First-principles data

| compound | symmetry | method | result |
|---|---|---|---|
| tetragonal CaFeIrP2 | I-4m2 | r2SCAN | mean Bader basin volume (Ca) 12.5 Å³; mean Bader basin volume (Fe) 11.7 Å³; mean Bader basin volume (Ir) 19.6 Å³; mean Bader basin volume (P) 17.3 Å³ |
| YIrB4 | Cmmm | r2SCAN | mean Bader basin volume (Y) 12.4 Å³; mean Bader basin volume (Ir) 16.1 Å³; mean Bader basin volume (B) 8.3 Å³ |
| monoclinic Sc4Mo2Zn3C3 | C2/c | r2SCAN | mean Bader basin volume (Sc) 10.9 Å³; mean Bader basin volume (Mo) 15.7 Å³; mean Bader basin volume (Zn) 22.6 Å³; mean Bader basin volume (C) 13.6 Å³ |
| MnFe4Ga | P-1 | r2SCAN | mean Bader basin volume (Mn) 12.0 Å³; mean Bader basin volume (Fe) 12.3 Å³; mean Bader basin volume (Ga) 14.0 Å³ |
| monoclinic ScHfAg | C2/m | r2SCAN | mean Bader basin volume (Sc) 12.6 Å³; mean Bader basin volume (Hf) 25.0 Å³; mean Bader basin volume (Ag) 24.8 Å³ |
| rhombohedral ordered Mg0.5Zn4.5Ag | R-3m | r2SCAN | mean Bader basin volume (Mg) 7.0 Å³; mean Bader basin volume (Ag) 19.3 Å³; mean Bader basin volume (Zn) 15.3 Å³ |
| ErMn2Si2 | I4/mmm | r2SCAN | mean Bader basin volume (Er) 15.0 Å³; mean Bader basin volume (Mn) 13.0 Å³; mean Bader basin volume (Si) 18.2 Å³ |
| triclinic C12H16GaNO5W | P-1 | r²SCAN+rVV10 | mean Bader basin volume (N) 8.4 Å³; mean Bader basin volume (H) 7.4 Å³; mean Bader basin volume (Ga) 14.3 Å³; mean Bader basin volume (W) 13.9 Å³; mean Bader basin volume (C) 9.5 Å³; mean Bader basin volume (O) 19.8 Å³ |
| tetragonal SrRhPdGe2 | I-4m2 | r2SCAN | mean Bader basin volume (Sr) 18.0 Å³; mean Bader basin volume (Rh) 20.5 Å³; mean Bader basin volume (Pd) 19.9 Å³; mean Bader basin volume (Ge) 19.4 Å³ |
| rhombohedral CaMnSe2 | R-3m | r2SCAN | mean Bader basin volume (Ca) 13.6 Å³; mean Bader basin volume (Mn) 13.0 Å³; mean Bader basin volume (Se) 32.8 Å³ |
| monoclinic InNb(PO4)2(SO4) | Cc | r2SCAN | mean Bader basin volume (In) 11.3 Å³; mean Bader basin volume (Nb) 9.1 Å³; mean Bader basin volume (P) 2.8 Å³; mean Bader basin volume (S) 3.4 Å³; mean Bader basin volume (O) 16.5 Å³ |
| tetragonal MgNb2Pt9 | P4/mmm | r2SCAN | mean Bader basin volume (Mg) 5.1 Å³; mean Bader basin volume (Nb) 11.5 Å³; mean Bader basin volume (Pt) 17.6 Å³ |
| monoclinic Ag5Fe2F12 | C2/m | r²SCAN+U | mean Bader basin volume (Ag) 18.4 Å³; mean Bader basin volume (Fe) 7.4 Å³; mean Bader basin volume (F) 13.8 Å³ |
| orthorhombic AgBiPdSe3 | P212121 | r²SCAN+rVV10 | mean Bader basin volume (Ag) 20.0 Å³; mean Bader basin volume (Bi) 24.4 Å³; mean Bader basin volume (Pd) 19.6 Å³; mean Bader basin volume (Se) 25.7 Å³ |
| cubic ZnPaF6 | Fm-3m | r2SCAN | mean Bader basin volume (Zn) 8.5 Å³; mean Bader basin volume (Pa) 18.4 Å³; mean Bader basin volume (F) 16.9 Å³ |
| monoclinic K2CaCeSe4 | P2/m | r²SCAN+rVV10 | mean Bader basin volume (K) 21.6 Å³; mean Bader basin volume (Ca) 14.0 Å³; mean Bader basin volume (Ce) 19.8 Å³; mean Bader basin volume (Se) 40.0 Å³ |
| tetragonal Pa2NiBi4 | P-4m2 | r²SCAN+rVV10 | mean Bader basin volume (Pa) 23.4 Å³; mean Bader basin volume (Ni) 15.2 Å³; mean Bader basin volume (Bi) 30.6 Å³ |
| triclinic V3S5 | P-1 | r2SCAN | mean Bader basin volume (V) 9.3 Å³; mean Bader basin volume (S) 22.8 Å³ |
| Ho2Au5F21 | P-1 | r2SCAN | mean Bader basin volume (Ho) 12.0 Å³; mean Bader basin volume (Au) 18.4 Å³; mean Bader basin volume (F) 13.7 Å³ |
| rhombohedral K3Y3PuS8 | R-3m | r²SCAN+rVV10 | mean Bader basin volume (K) 21.4 Å³; mean Bader basin volume (Y) 14.5 Å³; mean Bader basin volume (Pu) 18.7 Å³; mean Bader basin volume (S) 34.1 Å³ |
| monoclinic CaMg5Pd6 | P2/m | r2SCAN | mean Bader basin volume (Ca) 11.9 Å³; mean Bader basin volume (Mg) 5.8 Å³; mean Bader basin volume (Pd) 26.5 Å³ |
| tetragonal Cu15Nb2V3Se20 | P-42m | r2SCAN | mean Bader basin volume (Cu) 14.7 Å³; mean Bader basin volume (Nb) 13.9 Å³; mean Bader basin volume (V) 10.2 Å³; mean Bader basin volume (Se) 30.3 Å³ |
| tetragonal Sr2Ca | I4/mmm | r2SCAN | mean Bader basin volume (Sr) 45.1 Å³; mean Bader basin volume (Ca) 66.1 Å³ |
| FeWO3F2 | Cmcm | r²SCAN+U | mean Bader basin volume (Fe) 10.3 Å³; mean Bader basin volume (W) 8.9 Å³; mean Bader basin volume (O) 15.2 Å³; mean Bader basin volume (F) 13.1 Å³ |
| triclinic Sc(NO3)2(OH)·3H2O | P-1 | r²SCAN+rVV10 | mean Bader basin volume (Sc) 8.3 Å³; mean Bader basin volume (N) 5.7 Å³; mean Bader basin volume (H) 1.7 Å³; mean Bader basin volume (O) 15.8 Å³ |
| orthorhombic BaTm2O4 | Pnma | r2SCAN | mean Bader basin volume (Ba) 21.8 Å³; mean Bader basin volume (Tm) 12.4 Å³; mean Bader basin volume (O) 14.4 Å³ |
| monoclinic GdNbO4 | P2/c | r2SCAN | mean Bader basin volume (Gd) 13.8 Å³; mean Bader basin volume (Nb) 9.4 Å³; mean Bader basin volume (O) 13.1 Å³ |
| orthorhombic Rh4Al21 | Cmce | r2SCAN | mean Bader basin volume (Rh) 36.6 Å³; mean Bader basin volume (Al) 12.6 Å³ |
| rhombohedral Zr3Mn7Fe2 | R-3m | r2SCAN | mean Bader basin volume (Zr) 15.6 Å³; mean Bader basin volume (Mn) 15.3 Å³; mean Bader basin volume (Fe) 14.8 Å³ |
| monoclinic Ca2ZnSbAs | P21/m | r²SCAN+rVV10 | mean Bader basin volume (Ca) 15.4 Å³; mean Bader basin volume (Zn) 20.9 Å³; mean Bader basin volume (Sb) 47.7 Å³; mean Bader basin volume (As) 36.7 Å³ |
| Sr4Fe2WMoO12 | P-1 | r²SCAN+U | mean Bader basin volume (Sr) 15.7 Å³; mean Bader basin volume (Fe) 7.5 Å³; mean Bader basin volume (W) 8.4 Å³; mean Bader basin volume (Mo) 9.8 Å³; mean Bader basin volume (O) 12.7 Å³ |
| trigonal Cs3NaAg2F9 | P-3m1 | r2SCAN | mean Bader basin volume (Cs) 31.0 Å³; mean Bader basin volume (Na) 8.2 Å³; mean Bader basin volume (Ag) 13.3 Å³; mean Bader basin volume (F) 14.5 Å³ |